Simulation summary

| Compound | Space group | Functional | Remark | net spin moment [Bohr magnetons per atom] |
|---|---|---|---|---|
| SrGa2B2O7 | Cmcm | DFT (r2SCAN) | - | 0.0 |
| SrSc2Sb | Cmcm | r²SCAN+rVV10 | the magnetic order is undecided | 0.2 |
| cubic Br3CsPb | - | r²SCAN+rVV10 | - | 0.0 |
| orthorhombic Ba3CIr | #71 | r²SCAN+rVV10 | - | 0.0 |